O-for-As substitution at a threefold As bonded to three Ga, close to the HfO₂-on-GaAs(110) interface, 1.1 Å deep in GaAs from interface 2, the bottom (110) face of GaAs in contact with HfO₂ by HISS (remark: one site in one model; shallow levels aren't counted; the defect moves or rebonds away from this site; includes a wider rearrangement of the stack) -> stable charge with the Fermi level at the VBM of GaAs 0.00 e, stable charge with the Fermi level at the CBM of GaAs -2 e
4-layer GaSe slab in the AbbA/CaaC/AbbA/BaaB stacking order, bottom-up stacking notation, uppercase anions by DFT-LDA (remark: not checked against measurements) -> mean electrostatic potential at layer 2's atoms minus layer 1's (from the bottom) 43.3 mV, mean electrostatic potential at layer 3's atoms minus layer 2's (from the bottom) -33.4 mV, mean electrostatic potential at layer 4's atoms minus layer 3's (from the bottom) -9.4 mV
2H-phase MoSe₂ (P63/mmc) with 2.08% I-for-Se substitution (dopant concentration 6.7×10²⁰ cm⁻³), bulk layered material, ordered neutral dopants, lattice constants fixed at pristine r2SCAN+rVV10 values, SOC neglected by LAK on r2SCAN+rVV10 geometries (remark: not checked against measurements; its carriers are neither clearly free nor bound) -> magnetic moment per dopant 0.79 μB, magnetic moment on I 0.02 μB, magnetic moment on I's neighbors 0.75 μB
clean m-ZrO₂(1̄11), reaction Zr* + 2 Zn(CH3)2(g) → [2 Zn in Zr's place]* + Zr(CH3)4(g) at a top Zr atom (originally bonded to 6 O), 1.33 nm² supercell by rev-vdW-DF2//r2SCAN+rVV10 (remark: not checked against measurements) -> reaction energy of the conversion 5.15 eV
amorphous In-Zn oxide (In:Zn = 2:1), H atom (neighbours Zn at 1.70 Å (which has 3 O), In at 2.15 Å (5 O); nearest O at 2.58 and 2.64 Å; H at 1.70 Å) at two interstitial H from a split H2 (charge 0; as one H on metal and a hydroxyl; the metals nearest to either H are Zn at 1.7 Å, In at 2.1 Å, In at 2.6 Å, In at 2.8 Å and In at 2.9 Å) by HSE06 on r2SCAN geometries (remark: such values missed their lab check, which had only other elements; a learned potential made the glass) -> quadrupole coupling C_Q of ²H 0.035 MHz, field-gradient asymmetry η 0.53
migration of the O atom from a deeper site toward the Si-terminated (021) surface of ZrSi₂, axes c < a < b, the most weakly bound atom of an adsorbed layer of 4.9 O atoms/nm² (3 per cell), with the others left on the surface, from its most stable site up to 2.58 Å deep to that on the surface by rev-vdW-DF2 + harmonic transition-state theory (remark: not checked against measurements) -> log10 of the rate constant in s⁻¹ (200 °C) 5.8, log10 of the rate constant in s⁻¹ (300 °C) 7.1, log10 of the rate constant in s⁻¹ (400 °C) 8.0
SiH₂I adsorbate on the Si termination of TaSi₂(101̄2) with an existing CH₃ adlayer (7.9 CH₃ nm⁻²), supercell area of 1.53 nm² by rev-vdW-DF2 (remark: this method missed its lab check on clean surfaces; the surface itself rearranges; the layer rearranges into a higher form than its reference, and a lower one may exist; an adsorbed state may be short-lived; the layer has a lower arrangement that the search missed) -> formation energy (against SiH4(g), HI(g) and H2(g)) -1.18 eV, change in adsorption energy from the clean surface (positive if weaker) 0.59 eV
dried amorphous SiO2, with strained, exposed Si and 1.4 free OH per nm², N atom (bonded to 2 C and Zr, and to Si of the surface; one of 2 alike) of intact adsorbed Zr(NMe2)4, coverage 0.69 per nm² by HSE06 ΔSCF on r2SCAN+rVV10 geometries (remark: not checked against measurements; one small patch, and a learned potential made the glass; the surface is metastable, as it has a lower form) -> core-level N 1s binding-energy shift (relative to N bonded to 2 C and Zr in gaseous Zr(NMe2)4) 2.23 eV
GaN (gallium mononitride), Si–Li complex (Si_{Ga}–Li_{Ga}), charge +1, spin 1, about C1 symmetry, nucleus: Ga with 4 N at 1.93 to 1.98 Å, 1.94 Å from the atom with the most spin by HSE (remark: the isotropic part lacks core polarization) -> principal ⁶⁹Ga hyperfine value (smallest in size) -56.4 MHz, principal ⁶⁹Ga hyperfine value (middle in size) -58.8 MHz, principal ⁶⁹Ga hyperfine value (largest in size) -60.2 MHz
amorphous In-Zn oxide (In:Zn = 1:1), In atom (bonded to 5 O; 3.68 Å from the defect) at an O vacancy holding two H (charge 0; as two H on metals; the missing O was bonded to 2 In and 2 Zn; nearest metals Zn at 2.0 Å, In at 2.1 Å, Zn at 2.5 Å, In at 2.7 Å and In at 3.4 Å) by r²SCAN (remark: not checked against measurements; a learned potential made the glass; the structure isn't a minimum in HSE06; with the core hole its sign may differ) -> initial-state In 1s binding-energy shift (relative to its element's mean in the defect-free film) -0.26 eV, initial-state In 1s binding-energy shift (relative to the same atom without the defect) -0.09 eV
W5Si3 (I4/mcm), W5Si3-type structure, in shear on (110) along [001], other stresses relaxed by GGA-PBEsol -> true shear stress (at 1.4% shear strain) 1.54 GPa, true shear stress (at 3.5% shear strain) 3.84 GPa, true shear stress (at 7% shear strain) 7.47 GPa, true shear stress (at 10.5% shear strain) 10.6 GPa, true shear stress (at 14% shear strain) 12.9 GPa, true shear stress (at 17.5% shear strain) 13.6 GPa
Nb6/Ag(111), most stable configuration found, no reaction with the surface by GGA-PBEsol (remark: the same calculation in r2SCAN+rVV10 missed its lab check) -> binding energy per atom against isolated adatoms (positive if bound) 2.73 eV, energy to detach one atom as an isolated adatom 3.22 eV, energy per atom relative to the bulk metal 1.88 eV, energy to split into adsorbed clusters of 4 and 2 atoms 2.38 eV, energy to split into adsorbed clusters of 3 and 3 atoms 2.82 eV
reaction of BBr(OH)₂ with H₂O to form B(OH)₃ and HBr in the gas phase by ωB97M-V//ωB97X-D3(BJ) -> reaction enthalpy at 298 K -52.6 kJ/mol, Gibbs energy of reaction at 100 °C and 1 bar -47.6 kJ/mol, Gibbs energy of reaction at 200 °C and 1 bar -46.2 kJ/mol, Gibbs energy of reaction at 300 °C and 1 bar -44.8 kJ/mol, Gibbs energy of reaction at 400 °C and 1 bar -43.4 kJ/mol
an Al vacancy near the interface of pseudomorphic Al0.25Ga0.75N on GaN(0001), 4.2 Å into the Al0.25Ga0.75N from interface 1, the Ga face, (0001), of GaN against Al0.25Ga0.75N, at a site bonded to 4 N by HSE (remark: one site in one model; shallow levels aren't counted; the defect moves or rebonds away from this site) -> stable charge with the Fermi level at the VBM of GaN 4 e, stable charge with the Fermi level at the CBM of GaN -3 e
gas-phase oxidative addition Rh(hfac)(CO)₂ + CH₃OH → RhH(CH₃O)(hfac)(CO)₂, hfac = 1,1,1,5,5,5-hexafluoropentane-2,4-dionate, hfac: hexafluoroacetylacetonate by PBE0-D3(BJ)//ωB97X-D3(BJ) (remark: the same calculation in ωB97M-V missed its lab check on transition metals' reaction enthalpies; a species has a lower, rearranged form) -> reaction enthalpy at 298 K 106.5 kJ/mol
4H-carborundum (P6₃mc, no. 186), Al dopant on a C site, 4H, Al_C(h), off-center and interstitial-plus-vacancy-like, charge +4, 1 unpaired electron, [Al_C] = 1e20 cm⁻³, free-carrier scattering not included, direction-averaged value by HSE06 (partly with r2SCAN force constants) + T-matrix and Boltzmann transport (remark: the same calculation in r2SCAN missed its lab check on dopants that give free carriers; leaves out scattering by the defect's spin or reorientation; rough, as its electronic state depends on the k-points) -> lattice thermal conductivity at 300 K (with only the defect's mass change) 408 W/(m K)
In₂O₃ (amorphous), In atom (bonded to 6 O at 2.03 to 2.41 Å), pristine, quenched model 6 by r2SCAN with semicore states (remark: such values missed their lab check, which had only other elements; a learned potential made the glass) -> quadrupole coupling C_Q of ¹¹⁵In 302 MHz
substitutional Ta on the Si sublattice at the (211) twin boundary in C11b MoSi₂, lowest-energy site, one solute atom per 0.85 nm² by r²SCAN -> shortest Ta-Si distance from the solute 2.64 Å, shortest Ta-Mo distance from the solute 2.69 Å, Bader charge of the Ta solute 1.04 e, Hirshfeld magnetic moment of the Ta solute 0.00 μB, Voronoi volume of the Ta solute 15.6 Å³
the reaction SiHCl3* → SiHCl2* + Cl* on Si-terminated NbSi2(10-12) precovered with 11.7 F per nm², 1.53 nm² cell by harmonic transition-state theory on optB88-vdW//rev-vdW-DF2 (remark: the same calculation in rev-vdW-DF2 missed its lab check on clean surfaces' barriers; the layer has a lower arrangement that the search missed; the barrier may be too high, as the path starts above the reactants' lowest state; the surface itself rearranges; counts from the reactant's rearranged layer; the top may be too high, as its layer is in a higher form than the reactant's; may include a further rebuilding of the surface) -> log10 of the reaction probability per collision from the gas (300 °C, if the layer doesn't block it) -13.5
dissociation of adsorbed SiH₂I₂ into adsorbed SiH₂I and adsorbed I on the Si-terminated (110) surface of Mo₃Si precovered with 5.9 I per nm², supercell area of 1.35 nm² by harmonic transition-state theory on r2SCAN+rVV10//rev-vdW-DF2 (remark: the same calculation in rev-vdW-DF2 missed its lab check on clean surfaces' barriers; only an estimate, as no saddle converged) -> log10 of the forward rate constant in s⁻¹ (200 °C) -8.3, log10 of the forward rate constant in s⁻¹ (300 °C) -4.8, log10 of the forward rate constant in s⁻¹ (400 °C) -2.3, log10 of the backward rate constant in s⁻¹ (300 °C, per site at unit coverages) 8.3
O vacancy near the SiO₂/GaN interface, polar faces of GaN, 6.1 Å into the amorphous SiO2 from interface 1, the Ga face, (0001), of GaN against SiO2, total charge 0, reaction: Si-Si + a free H atom → Si• + H-Si, or a bridge of H by r²SCAN (remark: one path at one site in one model; not checked against measurements) -> energy of the final state relative to the neutral site alone and a free H atom -2.06 eV
TaN (tantalum(III) nitride) (P6̄m2, no. 187), cleavage fracture on a (101̄0) plane decorated with S_N substitutional defects, WC structure type, 2.95 S/nm² = 1 per 4 primitive 2D cells, no net cell charge, interplanar spacing at the cut 1.70 Å, terminations N and Ta on the two faces by r²SCAN (remark: r2SCAN probably overstates the clean faces' magnetism) -> traction (at a rigid opening of 2.2 Å) 0.92 GPa
CoAl (cobalt monoaluminide) (Pm3̄m, no. 221), uniaxial deformation normal to the (110) planes, Poisson effect suppressed by r²SCAN (remark: run without spin, though a magnetic state lies lower at the highest stress) -> stiffness of the softest long-wavelength acoustic wave (at 12% tensile strain) 11.1 GPa
stibnite antimony(III) sulfide (Pnma, no. 62), P dopant on a Sb site, 4c Wyckoff site, 6 S neighbors, mean distance 2.84 Å by HSE -> distance from the P atom to its nearest neighbour, S (charge +2) 1.98 Å, displacement of the P atom from the lattice site (charge +2) 1.75 Å, distance from the P atom to its nearest neighbour, S (charge 0) 2.16 Å, displacement of the P atom from the lattice site (charge 0) 0.38 Å, distance from the P atom to its nearest neighbour, S (charge -2) 2.13 Å, displacement of the P atom from the lattice site (charge -2) 1.28 Å
solid Hf(C7H14NO)4 (C7H14NO has SMILES CC(C)N=C([O-])C(C)C), hypothetical P1̄ molecular crystal with 4 formula units in the primitive cell, packing taken from the Zr analog by rev-vdW-DF2 (remark: this method missed its lab check on differences between like compounds; this functional's sublimation energies depend on the pseudopotentials) -> static sublimation energy (no vibrations) 156.6 kJ/mol, sublimation enthalpy at 298 K (estimated as the static energy minus 2RT) 151.7 kJ/mol, energy to separate the crystal into unrelaxed molecules 168.3 kJ/mol, energy change of a free molecule on relaxing from its shape in the crystal -11.7 kJ/mol
elementary step CH₃CH₂I* → CH₃CHI* + H* over Ru(0001) in the presence of 1.3 adsorbed PhEt molecules per nm², 1.59 nm² cell, PhEt: ethylbenzene by RPBE//rev-vdW-DF2 (remark: the clean surface's cell may differ in width; the clean surface's value is doubtful; further bonds break past the saddle; the top lies below the separated reactants or products) -> energy of the transition state less that on the clean surface, both relative to the gas 1.24 eV
the reaction CHCHC* → CHC* + CH* on Si-terminated HfSi(210) (axes b < c < a) by rev-vdW-DF2 -> C-C distance in the transition state (breaking bond) 2.09 Å, magnitude of the transition state's imaginary frequency (rigid slab) 318 cm-1, net Bader charge on the adsorbate in the transition state -2.39 e, zero-point correction to the forward barrier -0.11 eV
rutile SnO2 (P42/mnm), In on Sn's site next to Sb on Sn's site, charge +1, spin 1/2, about Cs symmetry, nucleus: In with 6 O at 2.10 to 2.28 Å, part of the defect, 2.28 Å from the atom with the most spin by HSE -> quadrupole coupling eQVzz/h of ¹¹⁵In 215 MHz, field-gradient asymmetry η 0.14, net spin on the atom (in its Voronoi cell) -0.004 electrons, net s spin on the atom (in its PAW sphere) -0.002 electrons, net p spin on the atom (in its PAW sphere) -0.004 electrons, net d spin on the atom (in its PAW sphere) -0.001 electrons
HCOOH* → HCOO* + H* on Rh(111) precovered with 3.0 PF₃/nm², supercell area of 1.01 nm² by RPBE//rev-vdW-DF2 -> activation barrier from the adsorbed reactant 0.55 eV, reverse activation barrier from the separately adsorbed products 0.92 eV
amorphous phase of In-Ga-Zn-O with 1:4:1 cation stoichiometry, In atom (bonded to 6 O; 2.72 Å from the defect) at interstitial H (charge -1; as a hydroxyl; nearest metals Ga at 2.4 Å, In at 2.7 Å, Ga at 3.0 Å, Ga at 3.3 Å and Ga at 3.4 Å) by LAK on r2SCAN geometries (remark: such values missed their lab check, which had only other elements; a learned potential made the glass; metals trap two of the electrons, and in HSE06 such forms are almost never as stable as charge +1; includes a lasting rearrangement of the glass) -> quadrupole coupling C_Q of ¹¹⁵In 146 MHz
Mg- and Ta-codoped o-Hf₀.₅Zr₀.₅O₂ (Pca2₁), Mg at 3.12% and Ta at 6.25% of the cation sublattice, cell and ions relaxed to zero stress, single Zr₁₅Hf₁₄Ta₂MgO₆₄ SQS cell, single-domain state, 1 along the long axis, 3 along P measured from the fluorite phase by r²SCAN (remark: not checked against measurements) -> piezoelectric constant d33 -1.7 pm/V, piezoelectric constant d31 -4.7 pm/V, piezoelectric constant d32 -2.2 pm/V, piezoelectric constant d15 -3.9 pm/V, piezoelectric constant d24 7.8 pm/V, piezoelectric constant d33,f of a clamped film (along c) -3.62 pm/V
tetragonal (P42/nmc) Hf₀.₅Zr₀.₅O₂:Zn with Zn at a cation-site fraction of 3.12% and compensating V_O at an O-site fraction of 1.56%, lattice-matched to the polar phase's (111) plane under -2% biaxial strain, own minimum-energy orientation, cation disorder from a single Zr₁₆Hf₁₅ZnO₆₃ SQS by r2SCAN+rVV10 (remark: this method missed its lab check; the tetragonal cell is distorted, and is tetragonal only on average) -> energy relative to the polar Pca21 film 12.7 meV per formula unit